Simulation summary

- bare Ru(0001), C atom (in CO; bonded to O, and to 3 Ru of the surface) of reacted W(CO)6 (split into C5O5W (on Ru) and CO (on Ru)), coverage 0.99 per nm²: r2SCAN+rVV10 (remark: other products may be lower) carbon–oxygen bond length 1.18 angstrom, minimum adsorbate–substrate bond length d(C–Ru) 2.04 angstrom, longest adsorbate–surface C–Ru bond 2.22 angstrom, z − z(top heavy atom of the adsorbate-free surface) 1.5 angstrom
- alpha-quartz SiO2 (P3221), Al on Si's site next to C on O's site, charge +1, C1 symmetry: DFT-r2SCAN bond length r(C–O) in the defect centre 1.288 angstrom, total magnetic moment (spin contribution) 0 μ_B
- hydroxylated (-111) face of monoclinic-phase HfO2 bearing 2.3 terminal and 2.3 bridging OH groups per square nanometer, C atom (in C5H7O2; bonded to O and 2 C; one of 2 alike) of reacted acetylacetone (enol) (split into C5H7O2 (on Hf) and H (on O)), surface coverage 0.76 nm⁻²: r2SCAN+rVV10 (remark: other products may be lower) carbon–oxygen bond length 1.28 angstrom, minimum C–C bond length 1.40 angstrom, maximum bond distance r_max(C–C) 1.50 angstrom, z − z(top heavy atom of the adsorbate-free surface) 1.4 angstrom
- bare Ir(111), C atom (in CO; bonded to O, and to Ir of the surface; one of 2 alike) of reacted Cr(CO)6 (split into C4CrO4 (on Ir) and 2 × CO (on Ir)), coverage 0.98 per nm²: r2SCAN+rVV10 (remark: other products may be lower) carbon–oxygen bond length 1.15 angstrom, adsorbate–surface C–Ir bond length 1.84 angstrom, z − z(top heavy atom of the adsorbate-free surface) 2.1 angstrom